We ran HSE06 hybrid DFT on Fe2Ba2O5 (P4/mmm) (moments alternating up-down-up-down) and found that its total magnetic moment per atom is 0.0 μB/atom. When Bi2WO6 (Aea2) is calculated with mBJ, the calculated band gap Eg is 2.6 eV. When SnNi3Pt4 (I4/mmm) (ferromagnetically ordered) is calculated with DFT (PBEsol), the atomic volume is 14 Å3/atom. We ran r2SCAN+rVV10 on TiHfTe4 (P2/m) and found that its density of states within about 0.2 eV of the Fermi energy is 0.306 states/eV per atom.